Computed values

Crystal & Space group & System & Theory & Remark & DOS at E$_{F}$ [states/(eV atom)] \\
\hline
TiN & Fm-3m & free-standing 1.83 nm thick (111) film, 15 atomic layers, both faces Ti-terminated & DFT (r2SCAN) & magnetic here, unlike the bulk, perhaps spuriously & 0.399 \\
tetragonal WSi$_{2}$ & I4/mmm, No. 139 & freestanding 0.68 nm (110) film, 3 atomic layers & PBEsol + non-self-consistent spin-orbit coupling on rescaled r2SCAN geometries & - & 0.874 \\
Rh & Fm-3m & randomly placed Al atoms on Rh sites, 12.0 per 100 lattice sites & DFT (PBEsol) & - & 1.1 \\
cubic Ag & Fm-3m, No. 225 & freestanding 4.98 nm (111) film, 21 atomic layers & PBEsol on rescaled r2SCAN geometries & - & 0.268 \\
trigonal Al$_{3}$Pt$_{2}$ & P-3m1, No. 164 & random distribution of platinum vacancies, 6.0 per 100 lattice sites, or 15% of the Pt sites & DFT (PBEsol) & - & 0.21 \\
tetragonal W$_{2}$N & I4$_{1}$/amd, No. 141 & Al randomly substituted for W, 3.1 per 100 lattice sites, or 5% of the W sites & r2SCAN on PBEsol geometries & - & 0.47 \\
cubic Pt & Fm-3m, No. 225 & free-standing [110] nanowire (d = 0.64 nm), 6 atoms per repeat & DFT (PBEsol) & - & 1.97 \\
TiSi2 & Fddd & free-standing 1.85 nm thick (010) film, with a the shortest axis and c the longest, 27 atomic layers, both faces Si-terminated and cut 0.72 Å above the next Ti layer & PBEsol on rescaled r2SCAN geometries & - & 0.461 \\